Crystal, Space group, System, Theory, Remark, Result
Ti4Co5Cu, P4/mmm, -, DFT-PBEsol, -, C33 319.5 GPa; C44 68.60 GPa; Poisson's ratio (Hill) 0.362
ordered In0.5Ga0.5S, "C2/c, #15", "(100) face, 11.7 Å thin film", DFT-PBEsol, -, surface energy per unit area 0.10 J/m2
N5Ti2V2Zr, "I4/mmm, #139", "(001) face, 10.6 Å thin film", TM, doubtful: it includes the strain energy of another functional's geometry, surface energy per unit area 1.47 J/m2
LaO6ScY2, "Cm, #8", "(010) face, 5.6 Å thin film", DFT-HSE06, -, valence band maximum below the vacuum level 4.97 eV
MoN2WZr, "Cc, #9", "(010) face, 10.4 Å thin film", DFT-PBEsol, -, work function Φ 3.41 eV
ordered Ta1.5Nb0.5Ga, "Amm2, #38", -, PET-OMAD-S (machine-learned potential), -, isotropic aggregate V_S 2.193 km/s; elastic Debye temperature θ_D 286.1 K
MgAg2SiSSe3, Cm, "(010) surface, 8.1 Å film", DFT-HSE06, -, computed minimum direct energy gap 2.471 eV
NiRh, "I4_1/amd, #141", "(100) face, 7.2 Å thin film", DFT (LDA), -, work function Φ 5.43 eV
GeNiO3, "R-3, #148", "(0001) face, 13.6 Å thin film", DFT-PBEsol, -, net spin moment 0.40 μB/atom
Nb2Ta5, "I4/mmm, #139", -, DFT-r2SCAN, -, atomic volume 18.0 Å3/atom
CaNi2O6Ru, "R3, #146", -, TM, doubtful, electronic density of states near the Fermi level (within about 0.4 eV) 0.428 states/eV per atom; spin polarization around the Fermi energy 52.91 %; largest on-site spin moment 1.617 μB
Cu6O8Y, "Fm-3m, #225", "neutral V(Y) center, supercell size: 60 atoms, reference: pure elements", DFT-r2SCAN, -, ΔE_f 12.29 eV